{"formula": "one N2 molecule on free-standing monolayer h-BN with a ten-atom hole (two fused rings) whose 8 rim atoms each carry one H", "case": "the relaxed defect's two sides differ, and one is called the upper, in its physisorption well on the upper side", "xc": "r²SCAN+rVV10", "N-N bond length in the molecule [Å]": 1.099, "maximum atomic displacement in the sheet [angstrom]": 0.24, "net spin moment [μB]": 0.00}
{"formula": "α-quartz silicon dioxide", "sg": "P3_221, #154", "case": "sodium interstitial defect", "xc": "DD-RSH-CAM", "remark": "a lower state may be missing; a further charge may be stable; this method missed its lab check", "highest stable charge q [e]": 1, "lowest stable charge state [e]": 0.00}
{"formula": "Si(100)-(2×1), with one Cl on each dimer atom", "case": "C atom (in C2H5; bonded to 2 H and C, and to Si of the surface) of reacted GaEt3 (split into C4H10ClGa (with Cl from the slab, with no bond to the surface) and C2H5 (on Si)), coverage 0.85 per nm²", "xc": "HSE06 ΔSCF on r²SCAN+rVV10 geometries", "remark": "not checked against measurements; other products may be lower", "core-level C 1s binding-energy shift (relative to C bonded to 2 H, C and Ga in gaseous GaEt3) [eV]": -0.28}
{"formula": "monoclinic zirconium dioxide", "case": "hydrogen interstitial defect next to a hydrogen interstitial defect, charge +1, spin 1/2, about C1 symmetry, nucleus: H with 1 O at 0.98 Å and 1 Zr at 2.39 Å, part of the defect, 3.12 Å from the atom with the most spin", "xc": "PBEsol on HSE06 geometries", "remark": "this charge is never the stable one", "A_iso(¹H) [MHz]": 0.82, "axial component b of the ¹H hyperfine tensor (with A∥ = a + 2b) [MHz]": 1.03, "Voronoi atomic spin population ρ [electrons]": 0.005}
{"formula": "ε-Au3In", "case": "(110) top surface, in-plane current perpendicular to [001], single crystal, fully diffuse surfaces, setting with a < b", "xc": "r²SCAN + a Boltzmann size-effect model", "remark": "not checked against measurements; its bulk resistivity comes from a calculation that missed its lab check", "ρ_film (5 nm, 295 K) [μΩ cm]": 21.1, "ρ_film (10 nm, 295 K) [μΩ cm]": 15.8, "ρ_film (20 nm, 295 K) [μΩ cm]": 13.2}
{"formula": "single W atom on free-standing graphene with a six-atom vacancy (one ring removed) whose 6 edge atoms are substituted by N", "xc": "RPBE on r²SCAN+rVV10 geometries", "remark": "the same calculation in r2SCAN+rVV10 missed its lab check", "binding energy at the global-minimum site with respect to the free atom, positive if bound [eV]": 5.09, "energy at the most stable site relative to an adatom on the pristine sheet [eV]": -5.04}
{"formula": "amorphous In-Ga oxide (In:Ga = 3:1)", "case": "In atom (bonded to 6 O; 3.66 Å from the defect) at an O vacancy holding two H (charge +2; as one H on metal and a hydroxyl; the missing O was bonded to 2 In and 2 Ga; nearest metals Ga at 2.0 Å, In at 2.2 Å, Ga at 2.2 Å, In at 2.7 Å and Ga at 3.4 Å)", "xc": "HSE06 on r²SCAN geometries", "remark": "such values missed their lab check, which had only other elements; a learned potential made the glass", "quadrupole coupling constant C_Q of ¹¹⁵In [MHz]": -92}
{"formula": "the C11b WSi2(110) / 7 atomic planes of Ta-terminated rock-salt TaN(111) / C11b WSi2(110) junction", "case": "listed from the bottom up, matched at 3:7:3 surface cells, strained by up to 3.4%, each crystal's close-packed rows turned from the last one's by 19° then 19°", "xc": "LAK + Landauer transport", "remark": "the same calculation in r2SCAN missed its lab check on sharp joins of pure metals; an idealized interface; sensitive to the cell, as the crystal has few channels; a lower structure may exist", "resistance-area product [fΩ m²]": 16.0, "1 − T̄ (T̄ = mean electron transmission probability) [%]": 67.5, "Landauer conductance per unit cross-sectional area [×10¹⁵ S/m²]": 0.04218}
{"formula": "a-Al2O3-coated a-InGaZn4O7", "case": "Al atom (bonded to 4 O at 1.76 to 1.77 Å; 5.2 Å into the amorphous Al2O3 from the interface) in a stack", "xc": "HSE06", "remark": "one small model of the interface", "ground-state IAO charge of Al [e]": 1.37}
{"formula": "an isolated pair of neutral Ru and Bi atoms", "case": "lowest electronic state found, relative to the separate atoms", "xc": "scalar-relativistic MP2", "remark": "not checked against measurements; lacks spin-orbit coupling, which matters here; less sure, as one determinant describes the pair poorly", "interatomic potential energy U(r) at r = 1.3 Å [eV]": 87.07}
{"formula": "am-Al2O3 with a surface F concentration of 7.2 at./nm²", "case": "F atom (bonded to Xe, and to Al of the surface) of intact adsorbed XeF2, areal coverage of 0.90 per square nanometer", "xc": "r²SCAN ΔSCF on r²SCAN+rVV10 geometries", "remark": "not checked against measurements; one small patch, and a learned potential made the glass; the surface is metastable, as it has a lower form; at best metastable, as a reacted form is lower; less sure, as electrons probably drifted into a level that the hole pulls down", "ΔE_B(F 1s) relative to Xe-bonded F in XeF2 gas [eV]": 1.38, "final-state contribution to the F 1s core-level shift relative to F bonded to Xe in gas-phase XeF2 [eV]": -0.79}
{"formula": "pair of neutral Al and Cs atoms in vacuum", "case": "lowest electronic state found, relative to the separated-atom limit", "xc": "scalar-relativistic LDA", "remark": "not checked against measurements", "interatomic potential energy U(r) at r = 0.25 Å [eV]": 7548.6, "interatomic potential energy U(r) at r = 0.3 Å [eV]": 5029.0, "interatomic potential energy U(r) at r = 0.35 Å [eV]": 3463.9, "interatomic potential energy U(r) at r = 0.4 Å [eV]": 2436.5, "interatomic potential energy U(r) at r = 0.45 Å [eV]": 1765.3, "interatomic potential energy U(r) at r = 0.5 Å [eV]": 1316.3}
{"formula": "gaseous InBr3(PMe3)", "xc": "PBE0-D3(BJ)", "dipole moment [D]": 8.29, "HOMO level [eV]": -7.68, "calculated HOMO-LUMO separation [eV]": 6.12, "ZPE [kJ/mol]": 306.2, "molar entropy under standard conditions of pressure, 298 K [J/(mol K)]": 527, "harmonic frequency of the mode with the highest IR intensity [cm⁻¹]": 981}
{"formula": "amorphous multicomponent oxide with In, Ga and Zn cations in a mole ratio of 1:1:2", "case": "O atom (bonded to 2 In and 1 Ga; 3.26 Å from the defect) at an O vacancy holding two H (charge +2; as one H on metal and a hydroxyl; the missing O was bonded to 1 In, 1 Ga and 2 Zn; nearest metals In at 2.0 Å, Zn at 2.2 Å, Zn at 2.4 Å, Ga at 2.6 Å and Zn at 3.5 Å)", "xc": "r2SCAN", "remark": "not checked against measurements; a learned potential made the glass; includes a lasting rearrangement of the glass; without the cell's charged background, about 0.2 eV higher per unit of positive charge; with the core hole its sign may differ", "O 1s BE shift (initial state only) vs. mean O BE of the defect-free film [eV]": 0.07, "O 1s BE shift (initial state only, same atom, defective minus pristine) [eV]": -0.02}
{"formula": "OH-terminated wz-CoO(0001), 5.7 bridge-bonded OH per nm², a model for cobalt's native oxide", "case": "reaction [C6H6N]* + Ru(EtCp)2 → EtCp* + [C6H6N]Ru(EtCp) (Ru(EtCp)2 = bis(ethylcyclopentadienyl)ruthenium) at a full inhibitor layer of aniline (bound by aniline + OH* → C6H6N* + H2O; 3.6 per nm²), less one molecule per cell,, 1.40 nm² slab cell, gas phase at 10 Pa", "xc": "transition-state theory on optB88-vdW//r²SCAN+rVV10", "remark": "not checked against measurements; from a constrained structure, not a true saddle; this method nearly closes the oxide's gap; with estimated vibrations", "log10[k(250 °C)/s⁻¹] for the adsorbed precursor state reacting": -16.5}
{"formula": "interstitial O in a TiN(001)/m-ZrO2(010)/TiN(001) stack", "case": "in ZrO2 (monoclinic), d = 9.2 Å from the outer electrode plane at interface 2, 9.2x10^13 cm^-2", "xc": "r2SCAN", "remark": "one site in one model; the defect moves or rebonds away from this site", "defect charge state with E_F aligned to the electrode Fermi level [e]": -2, "number of electrons transferred from the defect to the electrode (Bader)": -0.76, "Bader charge of the O atom [e]": -1.30, "shortest bond length of the O atom, to Zr [angstrom]": 2.02}
{"formula": "H3O⁺-mediated hydrolysis of the Si–C bond of the SiC or SiCO model cluster Si(CH2SiH3)2(OH)-CH2SiH3 in water", "case": "dissociative reaction path, 1 M etchant, 3 added explicit waters", "xc": "PBE0-D3(BJ)/SMD//B3LYP-D4", "remark": "this method missed its lab check; in ωB97M-V/SMD it lies below a neighboring minimum, so is no barrier from that side; probably too high, as the hydronium must stay beside the bond", "G_rel(TS2) at 25 °C (Si–C bond rupture and H transfer, separated reactants = 0) [kJ/mol]": 125.4, "ΔG(separated reactants → H-transfer TS3) at 25 °C [kJ/mol]": 106.9}
{"formula": "substrate-free Hf0.5Zr0.5O2 film with a thickness of 6 cation layers, cut parallel to the (001) plane of the polar Pca21 crystal", "case": "polar axis c, Hf and Zr in alternate planes, 1×2 cell, with 2 × (OH⁻ added on the positive face and H⁺ added on the negative face), doped with 2 La for Hf and 1 O vacancy per 53 Å² cell, dopants in the middle layers", "xc": "PBEsol on r²SCAN+rVV10 geometries", "remark": "not checked against measurements; the doped film is only metastable; sensitive to the arrangement of H; its sign can depend on which middle layer the dopants took", "change in vacuum-level discontinuity on dopant incorporation (surface with positive polarization charge minus surface with negative polarization charge) [eV]": -0.08}
{"formula": "Cu(111) (clean surface)", "case": "inhibitor layer of diethyl sulfide (bound by Et2S → C4H9S* + ½ H2), in-plane cell area 1.48 nm²", "xc": "rev-vdW-DF2//r²SCAN+rVV10", "remark": "r2SCAN+rVV10 missed its lab check on layers' densities and losses; the full layer is unfavourable at 200 °C and 100 Pa", "coverage-dependent reaction energy per added molecule (2 to 2.7 molecules per nm²) [eV]": 0.07, "coverage-dependent reaction energy per added molecule (2.7 to 3.4 molecules per nm²) [eV]": 0.62}
{"formula": "substrate-free 1L 2H-MoSe2 containing an intralayer Ni interstitial", "xc": "r²SCAN+rVV10 + SOC", "remark": "the same atoms are lower as another defect; such values missed their lab check", "(0/-) CTL above the VBM [eV]": 1.54, "(0/-) CTL below the CBM [eV]": -0.08, "Fermi-level position of the 0/-1 charge-state transition, with the vacuum level as zero [eV]": -3.94}
{"formula": "LaF3(0001) slab", "case": "ligand transfer F* + Hhfac → hfac* + HF, which hands hfac to a top La atom (originally bonded to 9 F), 1.33 nm² slab cell", "xc": "r²SCAN+rVV10", "remark": "the saddle may be that of another motion", "Bader atomic charge of the reacting fluorine atom in the transition-state structure [e]": -0.75, "Bader atomic charge of the reacting hydrogen atom in the transition-state structure [e]": 0.75}
{"formula": "interstitial La atom in sp²-bonded a-BN", "case": "charge +1 e, most stable site in each amorphous cell, cell-averaged", "xc": "r2SCAN", "remark": "this method missed its lab check; the glass is a bond-switching model", "nearest-neighbor distance of La [angstrom]": 2.39}
{"formula": "splitting of adsorbed SiCl2I2 into adsorbed SiCl2I and one iodine adatom on the silicon-terminated (210) face of TiSi (axis lengths b < c < a)", "xc": "harmonic transition-state theory on rev-vdW-DF2", "remark": "this method missed its lab check on barriers; the barrier may be too low, as DFT didn't follow the whole path; it probably has a faster way to split", "log10 of the backward rate constant in site⁻¹ s⁻¹ at 300 °C and unit coverages": 4.6, "base-10 logarithm of the reactive sticking coefficient at 300 °C": 0.0}
{"formula": "beta-Si3N4", "sg": "P63/m", "case": "Si on N's site next to a vacancy of N, on the N site with 3 Si neighbours at a mean 1.74 Å and the N site with 3 Si neighbours at a mean 1.74 Å, net spin 0 μB at charge 0 and 1 μB at charge -1, in a metastable form at charge 0", "xc": "HISS", "remark": "one charge is never the lowest (negative U)", "configuration coordinate displacement ΔQ for the 0/-1 transition [amu^½ Å]": 2.13, "maximum atomic displacement between charge states 0 and -1 [angstrom]": 0.19}